DFT results

ωB97X-D3(BJ) predicts that gaseous CF2BrCF2Br⁺ (doublet, cation of: 1,2-dibromotetrafluoroethane) has a bond distance d(C–Br) of 1.998 Å, a bond distance d(C–F) of 1.309 Å and a C–C interatomic distance of 1.565 Å.